DFT results

titanium orthosilicate [Cmmm, no. 65], biaxially strained by +0.8% in the (010) plane by GGA-PBE (remark: without LO-TO splitting) => top optical phonon 815 cm⁻¹
B20 nickel monosilicide [P2₁3, no. 198], +1.5% axial strain in the [110] direction by GGA-PBE => density of states within about 0.2 eV of the Fermi level 0.345 states/eV per atom, energy relative to the unstrained cell 1.227 meV/atom, uniaxial stress, positive in tension 1.823 GPa
ZnSnBr6, sheet by GGA-PBE => electron affinity 5.19 eV
Pd₅Ba [P6/mmm, no. 191], cell parameters taken from CaPd₅ by GGA-PBEsol => bulk modulus 169 GPa